A neutral Sc vacancy (site 1 of 2) in Sc2Se3 [C2/c] (30-atom cell, Se-rich) was studied in GGA-PBEsol, where its formation energy equals 2.46 eV. Within GGA-PBEsol, the neutral Ga vacancy (V_Ga) in Zn3GaAlN4 [No. 9] (36-atom cell, from the pure elements) (remark: doubtful) is found to have a formation energy of 6.31 eV. The neutral Mn vacancy (V_Mn) (9-fold site) in Ca2Mn2O2SSe [No. 1] (32-atom cell, from the pure elements) was studied in r²SCAN, where its formation energy equals 3.51 eV. A neutral Pd vacancy in RuRh5Pd2 [I4/mmm] (32-atom cell, from the pure elements) was studied in optPBE-vdW (remark: doubtful: it includes the strain energy of another functional's geometry), where its formation energy equals 1.27 eV. Within PBEsol+D3(BJ), the neutral N vacancy (V_N) (site 1 of 3) in In2Al2N3P [No. 6] (under -2.4% of biaxial strain in the (001) plane (on the ordered crystal's own axes), 32-atom cell, from the pure elements) (remark: doubtful: it includes the strain energy of another functional's geometry) is found to have a formation energy of -0.98 eV. The neutral Rh vacancy (V_Rh) (14-fold site) in HfRh3Ge2 [No. 194] (36-atom cell, from the pure elements) was studied in r²SCAN, where its formation energy equals 1.91 eV. Within r2SCAN+D4, the neutral H interstitial (H_i) in ordered Rb0.5K1.5NaAs [No. 156] (32-atom cell, from the pure elements) is found to have a formation energy of 0.33 eV. The neutral O interstitial (O_i) in CrN2 [No. 194] (54-atom cell, N-rich) was studied in r²SCAN (remark: doubtful), where its formation energy equals 5.44 eV. Within GGA-PBEsol, the neutral N vacancy (V_N) (site 3 of 5) in ordered Sc0.4In0.4Ga0.2N [No. 160] (30-atom cell, from the pure elements) is found to have a formation energy of 2.87 eV. A neutral Al-on-Ni antisite (Al_Ni) in NiCu2Al4 [No. 139] (28-atom cell, from the pure elements) was studied in AM05 (remark: doubtful: it includes the strain energy of another functional's geometry), where its formation energy equals 2.41 eV. A neutral Ga-on-Ti antisite (Ga_Ti) in Ti2ZnGa [No. 123] (32-atom cell, from the pure elements) was studied in GGA-PBEsol, where its formation energy equals 0.30 eV. The neutral Ir vacancy (V_Ir) (site 4 of 4) in Nb2Ir9Rh [No. 123] (48-atom cell, from the pure elements) was studied in GGA-PBEsol, where its formation energy equals 2.62 eV.